At the r2SCAN meta-GGA level, BaGa$_{2}$O$_{3}$S in Imm2 shows a shear modulus μ of 36 GPa and a modulus of elasticity of 91 GPa. According to r2SCAN meta-GGA, In$_{10}$SnS$_{14}$ in Pm has a crystal density of 4.78 g/cm3, an E$_{hull}$ (compound itself excluded from the hull) of 25 meV per atom and a cohesive energy per atom of 3.45 eV/atom. Measurements on In5Sn0.5S7 (alloy, monoclinic) find a density of 4.88 g/cm³ (X-ray).